Calculated properties

Crystal & Space group & Theory & Result \\
\hline
tetragonal Fe$_{3}$RhPt$_{12}$ & P4/mmm & r2SCAN meta-GGA & electrons per atom (filled shells, Fe 3d) 6.4; band centre from the Fermi level (filled shells, Fe 3d) -4.16 eV; electrons per atom (filled shells, Rh 4d) 8.2; band centre from the Fermi level (filled shells, Rh 4d) -2.55 eV; electrons per atom (filled shells, Pt 5d) 9.0; band centre from the Fermi level (filled shells, Pt 5d) -3.68 eV \\
tetragonal La$_{4}$Ag$_{2}$N & I4/mmm & r2SCAN meta-GGA & electrons per atom (filled shells, N 2p) 3.9; band centre from the Fermi level (filled shells, N 2p) -3.00 eV \\
monoclinic AuAlTe & C2/m & r2SCAN+rVV10 & electrons per atom (filled shells, Au 5d) 9.6; band centre from the Fermi level (filled shells, Au 5d) -5.75 eV; electrons per atom (filled shells, Al 3p) 2.1; electrons per atom (filled shells, Te 5s) 1.8; band centre from the Fermi level (filled shells, Te 5s) -11.93 eV; electrons per atom (filled shells, Te 5p) 4.4 \\
triclinic HgInAlTe$_{2}$Se$_{2}$ & P1 & r2SCAN+rVV10 & electrons per atom (filled shells, Hg 5d) 10; band centre from the valence band top (filled shells, Hg 5d) -6.70 eV; electrons per atom (filled shells, In 5s) 1.1; band centre from the valence band top (filled shells, In 5s) -5.94 eV; electrons per atom (filled shells, In 5p) 1.7; electrons per atom (filled shells, Al 3p) 1.8 \\